First-principles data

Al3 As2 B2 P3 in R3m
functional: r2SCAN
formation energy from the elements: -0.31 eV atom⁻¹

Cd2 Hg1 S4 Zn1 in R3m
functional: PBEsol
elastic tensor component C13: 45.96 GPa
elastic tensor component C33: 109.0 GPa
elastic tensor component C44: 16.84 GPa
Poisson's ratio νH in the Hill approximation: 0.363
longitudinal acoustic velocity (polycrystalline average): 4.038 km s⁻¹
transverse elastic wave velocity in the polycrystal: 1.873 km s⁻¹

As4 Cd1 In4 Se1 in R3m
functional: PET-MAD-S 1.6 (machine-learned potential)
formation energy from the elements: -0.45 eV atom⁻¹

Mo3 Nb2 in R-3m
functional: PET-OMat-S (machine-learned potential)
volume per atom: 16.7 A^3/atom

Cd1 O3 Sr2 in Immm
functional: MN12-SX
theoretical band gap Eg: 3.25 eV

Cl2 F2 Pb1 Rb2 in I4/mmm
functional: HSE06
density: 4.045 g/cc
⟨dNN⟩: 2.812 Å
lattice parameter a: 4.825 Å
c: 17.18 Å
mean distance d_avg of the 9 nearest atoms from the Rb site: 3.405 Å

Ga3P2Sb in Cm
functional: HSE06
formation energy from the elements: -0.36 eV atom⁻¹

Co7Al in Fm-3m
functional: HSE06
remark: without LO-TO splitting
ω_max(Γ): 346 cm-1